Computed values

Q: What does r2SCAN+rVV10 shifted to the HSE06 gap give for Cs3Br3F (space group C2/m)?
A: The refractive index at 589 nm normal to the bc plane is 1.64, the refractive index for 589 nm light polarised parallel to the b-axis is 1.89 and the nc(589 nm) is 2.27.

Q: What does r2SCAN+rVV10 shifted to the HSE06 gap give for C2H6N2O (space group P212121, no. 19)?
A: The na(589 nm) is 1.62, the refractive index for 589 nm light polarised parallel to the b-axis is 1.68 and the nc(589 nm) is 1.66.

Task: estimate the r2SCAN+rVV10 shifted to the HSE06 gap result for KNaSrBr4 (space group Imma, no. 74).
Answer: na(589 nm) 1.68, refractive index for 589 nm light polarised parallel to the b-axis 1.70 and nc(589 nm) 1.70

Task: estimate the r2SCAN+rVV10 shifted to the HSE06 gap result for K2CaMgAs2 (space group P-4m2, no. 115).
Answer: refractive index for 589 nm light polarised normal to the c axis 2.91 and nc(589 nm) 2.77